Calculated properties

DD-PBE0 on HSE06 geometries predicts that Al on Hf's site next to Y on Hf's site in monoclinic HfO2 (P21/c) (charge -1, spin 1/2, about C1 symmetry, nucleus: O with 1 Al at 1.88 Å, 1 Hf at 2.14 Å and 1 Y at 2.53 Å, with the most spin) (remark: this charge is never the stable one) has an isotropic part of the ¹⁷O hyperfine tensor of -54.4 MHz, an anisotropic part b of the ¹⁷O hyperfine interaction (A∥ = a_iso + 2b) of -84.4 MHz, a ¹⁷O CQ of -9.01 MHz and a site spin magnetisation (Voronoi-cell integration) of 0.535 electrons. PBEsol ΔSCF on r2SCAN+rVV10 geometries gives a C atom (bonded to H and 2 C) of intact adsorbed acetylacetone (enol) on bare anatase TiO2(101) (coverage 0.86 per nm²) (remark: not checked against measurements) a C 1s core-level shift with respect to the C bound to H and 2 C atoms in gaseous Hacac of 0.21 eV. r2SCAN+rVV10//rev-vdW-DF2 gives the reaction Ru(chd)(CO)3* → Ru(cyclo[CH2CHCHCHCHCH])(CO)3* + H* on Ru(10-15) precovered with 1.2 chd per nm² (1.69 nm² cell, chd: 1,3-cyclohexadiene) (remark: the same calculation in rev-vdW-DF2 missed its lab check on clean surfaces' barriers; no saddle, as the path falls straight to the products) an energy of the highest point on the proposed path relative to the gas-phase reactant of -4.26 eV. r2SCAN gives a nitrogen atom occupying an oxygen lattice site in θ-Al2O3 (on the O site with 4 Al neighbours at a mean 1.93 Å, net spin 1 μB at charge 0 and 0 μB at charge -1, in a metastable form at charge 0) (remark: such values missed their lab check) an effective phonon frequency ħΩ for charge state 0 in the 0/-1 configuration coordinate diagram of 52 meV, an energy released on relaxing charge state -1 from the equilibrium geometry of charge state 0 to its own of 1.60 eV, an electron–phonon coupling strength (Huang–Rhys factor) in charge state -1, from the geometry of charge state 0 of 22, an effective phonon frequency ħΩ for charge state -1 in the 0/-1 configuration coordinate diagram of 65 meV and an emission linewidth at 0 K for electron capture by the 0 charge state of 0.78 eV. HSE06 gives Au on Mo's site in alpha-MoO3 (Pnma) (remark: spin-orbit coupling matters here, and is left out; less sure for a partly filled d or f shell; the host's gap is unsure) a donor level (0/+) above Ev of 1.06 eV, a donor level (0/+) below Ec of 2.46 eV, a transition level (3−/0) above Ev of 2.55 eV and a transition level (3−/0) below Ec of 0.97 eV. PW6B95-D3(BJ)//ωB97X-D3(BJ) predicts that the gas-phase abstraction SiCl(CH3)3 + CF3 → SiCl(CH2)(CH3)2 + CHF3 has a ΔH_rxn at 298 K of -12.0 kJ/mol. HSE06 gives the gallium-silicon pair (Ga(Hf)–Si(Hf)) in ordered Hf0.5Zr0.5O2 (Pc, #7) (polar orthorhombic phase, Hf and Zr in alternate (001) planes, charge 0, spin 1/2, about C1 symmetry, nucleus: Zr with 7 O at 2.04 to 2.33 Å, 3.45 Å from the atom with the most spin) (remark: a lower, rearranged state exists; the isotropic part is numerically unsure by about 3 MHz; the isotropic part lacks core polarization) a ⁹¹Zr principal hyperfine coupling constant of smallest magnitude of 3.63 MHz, a zirconium-91 principal hyperfine coupling (intermediate in magnitude) of 3.99 MHz and a largest-magnitude principal value of the ⁹¹Zr hyperfine tensor of 4.38 MHz. r2SCAN+rVV10 on rescaled r2SCAN geometries gives one carbon atom captured by a single vacancy in hexagonal Zr (P6_3/mmc, #194) (C next to 6 Zr, including the vacancy's formation, C taken from diamond) (remark: not checked against measurements; a site further from the vacancy may bind it more) a dissolution energy neglecting zero-point vibrations of 0.50 eV. RPBE on r2SCAN+rVV10 geometries predicts that one W atom on defect-free freestanding single-layer 1T-PtSe2 (remark: the same calculation in r2SCAN+rVV10 missed its lab check; may not be converged; at its deepest site the atom has taken the place of one Pt, which it pushed off) has a −ΔE_ads at the most stable site, relative to the free atom of 5.04 eV. HISS gives a near-interfacial V_Si center in a Si3N4-on-Si(111) stack (1.7 Å into the Si from interface 1, at a site bonded to 4 Si) (remark: one site in one model; one charge is only metastable; the same calculation in HSE06 missed its lab check) an ε(-1/-2) − E_VBM, Si of 1.52 eV. HSE06 predicts that the magnesium-vacancy pair (Mg(Al)–v(Al)) in wurtzite AlN (charge -1, spin 3/2, about Cs symmetry, nucleus: Mg with 4 N at 2.00 to 2.03 Å, part of the defect, 2.02 Å from the atom with the most spin) (remark: the isotropic part lacks core polarization) has a ²⁵Mg Fermi contact term a_iso of 0.97 MHz and an axial component b of the ²⁵Mg hyperfine tensor (A∥ = A_iso + 2b) of -0.15 MHz. RPBE ΔSCF on r2SCAN+rVV10 geometries gives an O atom (in C8H10O2Ru; bonded to C; the lower in binding energy of 2 such) of the adsorbed product of the step Ru(dmbd)(CO)3 → Ru(dmbd)(CO)2* + CO* (dmbd = 2,3-dimethylbutadiene) on (111) surface of platinum with 25% of its fcc hollows occupied by oxygen in a 2×2 superstructure (coverage 0.94 per nm²) (remark: not checked against measurements; the program warned about the relaxation's electronic state; the product may have lower forms) an EB(O 1s) + φ(adsorbate-free surface) − EB(O 1s of gaseous Ru(dmbd)(CO)3, site bonded to C) of -2.42 eV.